Simulation summary

cation-first GaP/Si7Ge heterojunction with Ga–Si pairs at +2.2% substrate strain by DFT-PBEsol -> magnitude of the barrier strain 2.69 %
NdPtSi (I41md) by DFT-r2SCAN -> density ρ 9.54 g cm⁻³, energy relative to competing phases -59 meV atom⁻¹, N(E_F) 0.66 per eV per atom